First-principles data

tetragonal Pt5SnSb in P4/mmm, neutral Pt-site vacancy (V_Pt) / r2SCAN with the RPA's correction / RPA-corrected platinum vacancy formation energy: 0.38 eV